rhombohedral CaYPS (R3m)
functional: r2SCAN
softest optical mode frequency at q = 0 (negative if unstable): 143.8 cm-1
κ_l,avg (300 K): 9.894 W/(m K)
lattice thermal conductivity κ_⊥ (normal to c) at 300 K: 11.29 W/(m K)
c-axis lattice thermal conductivity at 300 K: 7.097 W/(m K)
κ_l,avg (300 K, no isotope scattering): 10.20 W/(m K)

Ir5Pt3 (P4/mmm), at 7.5 GPa
functional: r2SCAN
change in cell volume: -2.129 %